Computed values

GaAl3As2Sb2 (P3m1) by PET-MAD-S 1.6 (machine-learned potential) → heat of formation -0.35 eV/atom
monoclinic Ba2ZnCdSn2 (C2/m) by SOGGA (remark: doubtful: it includes the strain energy of another functional's geometry) → heat of formation -0.53 eV/atom
cubic ordered BaTe0.75S0.25 (Pm-3m) by PBEsol → heat of formation -1.82 eV/atom
tetragonal SnNI (P4/nmm) by SevenNet-0 (machine-learned potential) (remark: doubtful: it includes the strain energy of another functional's geometry) → heat of formation 0.15 eV/atom
rhombohedral Pb4SSe2Te (R3m) by optB88-vdW (remark: doubtful: it includes the strain energy of another functional's geometry) → heat of formation -0.61 eV/atom
monoclinic Mg3Ge2CN6 (C2/m) by LDA (remark: doubtful: it includes the strain energy of another functional's geometry) → heat of formation -0.45 eV/atom
rhombohedral SrCaSbI (R3m) by LAK → heat of formation -1.47 eV/atom
trigonal SnGe2STe2 (P3m1) by PET-OMAD-S (machine-learned potential) → heat of formation -0.21 eV/atom
monoclinic AuZrAsO5 (C2/c) by r²SCAN+rVV10 → heat of formation -1.87 eV/atom
monoclinic Sn2TiSe6 (C2/m) by HSE06+D3(BJ) → heat of formation -0.66 eV/atom
cubic MgPdCuGe (F-43m) by GAM → heat of formation -0.33 eV/atom
trigonal Sc6O (P-31m) by AM05 → heat of formation -0.88 eV/atom
rhombohedral LaZnPO (R-3m) by AM05 (remark: doubtful: it includes the strain energy of another functional's geometry) → heat of formation -1.85 eV/atom
tetragonal CuGa3As2Se2 (P-4m2) by PBEsol → heat of formation -0.38 eV/atom
tetragonal Mg3Sc2Rh (P4/mmm) by LDA → heat of formation -0.36 eV/atom
monoclinic AcAg2BSe2S2 (C2) by rSCAN (remark: doubtful: it includes the strain energy of another functional's geometry) → heat of formation -0.93 eV/atom
orthorhombic Hf2ZrPt3Zn3 (Amm2) by rSCAN (remark: doubtful: it includes the strain energy of another functional's geometry) → heat of formation -0.89 eV/atom
triclinic Al2Cl2I3Br (P1) by vdW-DF3-opt1 → heat of formation -1.28 eV/atom
rhombohedral GeSnC3 (R-3m) by optB88-vdW → heat of formation 0.90 eV/atom
YCo2BGe (I4mm) by LDA → heat of formation -0.65 eV/atom
monoclinic BaSrCd4N4 (C2/m) by PBEsol (remark: doubtful: it relaxed to a cell whose proportions differ from the given one's by over 8%) → heat of formation -0.03 eV/atom
AuAlS2 (R-3m) by LDA (remark: doubtful: it includes the strain energy of another functional's geometry) → heat of formation -0.82 eV/atom
monoclinic BiTaO4 (Cm) by LDA (remark: doubtful: it includes the strain energy of another functional's geometry) → heat of formation -2.46 eV/atom
Pt2S3Te (P3m1) by r2SCAN (remark: doubtful: it includes the strain energy of another functional's geometry) → heat of formation -0.38 eV/atom